Computed values

formula	space group	system	functional	remark	E_surf [J m-2]
Sr6PtBi2	P-62m	(10-10) surface, 22.9 Å film	r2SCAN+SOC	doubtful: it includes the strain energy of another functional's geometry	0.43
trigonal BaTa2O6 (barium metatantalate)	P-31m, no. 162	(11-20)-oriented surface, slab thickness = 8.0 Å	BEEF-vdW	doubtful: it includes the strain energy of another functional's geometry	0.84
Rh5Pt	P4/mmm	(110) surface, 3.8 Å film	MS0	doubtful: it includes the strain energy of another functional's geometry	2.70
tetragonal BaAuAgGe2(100) surface	I-4m2, no. 119	slab thickness = 9.1 Å	r2SCAN+SOC	-	0.78
YScN2	I41/amd	(001) surface, 9.3 Å film	HISS	doubtful: it includes the strain energy of another functional's geometry	1.22
monoclinic TaRh(001) surface	P2/m, no. 10	slab thickness = 4.5 Å	GGA-PBEsol	-	2.36
lapieite (CuNiSbS3)	-	(001)-oriented surface, slab thickness = 12.1 Å	r²SCAN	-	0.32
tetragonal Hf5NbRu4(110) surface	P4/mmm, no. 123	slab thickness = 9.1 Å	r²SCAN	-	2.34
monoclinic MoAs2 (molybdenum diarsenide)	C2/m, no. 12	(010)-oriented surface, slab thickness = 6.6 Å	HSE	doubtful: it includes the strain energy of another functional's geometry	1.61
Rb2SiH5F	I4mm	(100) surface, 11.4 Å film	GGA-PBEsol	-	0.20
hexagonal TiVMo2N4(11-20) surface	P-6m2, no. 187	slab thickness = 7.0 Å	PET-OMat-S (machine-learned potential)	-	2.32
tetragonal Sr2Pd(100) surface	I4/mcm, no. 140	slab thickness = 11.1 Å	r²SCAN	-	0.33
orthorhombic Y3Ni2Si2(010) surface	Immm, no. 71	slab thickness = 10.1 Å	optPBE-vdW	doubtful: it includes the strain energy of another functional's geometry	1.61
Zn4SSe2Te	R3m	(11-20) surface, 10.0 Å film	GGA-PBEsol	-	0.33
tetragonal TiSiO4 (titanium orthosilicate)	P-42_1m, no. 113	(001)-oriented surface, slab thickness = 17.1 Å	revTPSS	doubtful: it includes the strain energy of another functional's geometry	2.23
hexagonal Zr4InSiC2(11-20) surface	P-6m2, no. 187	slab thickness = 8.3 Å	PET-OMat-S (machine-learned potential)	-	1.68